First-principles data

compound; space group; system; method; remark; result
CaNiSn3; I4mm; -; MS-B86bl; -; density of states within about 0.2 eV of the Fermi level 0.323 states/eV per atom
TaCuGe; P63/mmc, no. 194; lattice fixed to that of ZrCuGe; HISS; -; density of states within about 0.2 eV of the Fermi level 0.371 states/eV per atom
C15b MgCu4Sn; -; +1% biaxial strain parallel to (001); HSE06; -; "density of states within about 0.2 eV of the Fermi level 0.126 states/eV per atom; energy relative to the unstrained cell 1.476 meV/atom; mean in-plane stress, positive in tension 1.600 GPa"
VB2; R-3m, no. 166; +1.6% strain along the [0001] axis, no transverse cell relaxation; rSCAN; -; density of states within about 0.2 eV of the Fermi level 0.195 states/eV per atom
Co2HfSi2; I4/mmm; -; HLE17; -; density of states within about 0.2 eV of the Fermi level 0.550 states/eV per atom
Hf6TeSe3; Amm2; +1.5% biaxial strain in the (001) plane; r2SCAN+rVV10; -; "density of states within about 0.2 eV of the Fermi level 0.338 states/eV per atom; energy relative to the unstrained cell 7.654 meV/atom; mean in-plane stress, positive in tension 3.631 GPa"
TiVNi6; Cmmm, no. 65; -; r2SCAN; -; density of states within about 0.2 eV of the Fermi level 0.665 states/eV per atom
NbMoSeTe3; P3m1, no. 156; -3% biaxial strain parallel to (0001); r2SCAN+rVV10; doubtful: two programs disagree under rVV10; density of states within about 0.2 eV of the Fermi level 0.307 states/eV per atom
Ti4ZnInC2; P-6m2, no. 187; -; optB88-vdW; -; density of states within about 0.2 eV of the Fermi level 0.627 states/eV per atom
Zr6In2N; Fm-3m, no. 225; lattice fixed to that of Ti6In2N; WC; -; density of states within about 0.2 eV of the Fermi level 0.854 states/eV per atom
TiAuIn2; P4/mmm; -1.2% uniaxial strain along [001]; PBEsol; -; "density of states within about 0.2 eV of the Fermi level 0.529 states/eV per atom; mean Fermi velocity 4.395 10⁵ m/s; energy relative to the unstrained cell 0.824 meV/atom; uniaxial stress, positive in tension -1.266 GPa"
LiCu2BiS4; I-42m, no. 121; -1.5% biaxial strain parallel to (001); PBEsol; -; "density of states within about 0.2 eV of the Fermi level 0.474 states/eV per atom; energy relative to the unstrained cell 1.519 meV/atom; mean in-plane stress, positive in tension -0.755 GPa"
ordered PbGe0.75Sn0.25; R3m, no. 160; -; rev-vdW-DF2; -; density of states within about 0.2 eV of the Fermi level 0.199 states/eV per atom
HfW2C2; R-3m, no. 166; -; LAK; -; density of states within about 0.2 eV of the Fermi level 0.402 states/eV per atom
TaIr; Pnma; -; HSE06; -; density of states within about 0.2 eV of the Fermi level 0.288 states/eV per atom
SrLiZn; P4/nmm, no. 129; lattice fixed to that of SrMgZn; AM05; -; density of states within about 0.2 eV of the Fermi level 0.821 states/eV per atom
Hf3VN4; P-6m2, no. 187; lattice fixed to that of Hf3NbN4; r2SCAN; -; density of states within about 0.2 eV of the Fermi level 0.512 states/eV per atom
AlAsSiO; P4/nmm, no. 129; -; HSE06; -; density of states within about 0.2 eV of the Fermi level 0.138 states/eV per atom
Zr3NiO; Cmcm, no. 63; -1% biaxial strain parallel to (001); LDA; -; density of states within about 0.2 eV of the Fermi level 0.676 states/eV per atom
MoNi5; Cmmm; -; OFR2; -; density of states within about 0.2 eV of the Fermi level 0.915 states/eV per atom
Ta2IrCo5; Amm2, no. 38; -; PBEsol; -; "density of states within about 0.2 eV of the Fermi level 0.865 states/eV per atom; shear modulus (Hill average) 141.9 GPa; Young's modulus (Hill average) 365.4 GPa; Poisson's ratio (Hill average) 0.288; longitudinal speed of sound in a polycrystal 5.733 km/s; transverse speed of sound in a polycrystal 3.130 km/s"
Ba2C; P4/nmm, no. 129; -; HSE06; -; density of states within about 0.2 eV of the Fermi level 0.876 states/eV per atom
TaWN; P31m, no. 157; -; HSE06; -; density of states within about 0.2 eV of the Fermi level 0.348 states/eV per atom
In2S; P-3m1, no. 164; -; HSE06; -; "density of states within about 0.2 eV of the Fermi level 0.265 states/eV per atom; mean Fermi velocity 8.808 10⁵ m/s"